Calculated properties

SCAN+rVV10 predicts that InLu2Si2 (Immm) has a density of electronic states g(E) within roughly 0.2 eV on either side of the Fermi level of 0.407 states/eV per atom.

optPBE-vdW gives Ga2Se2Te (R3m) a density of electronic states g(E) within roughly 0.2 eV on either side of the Fermi level of 0.317 states/eV per atom.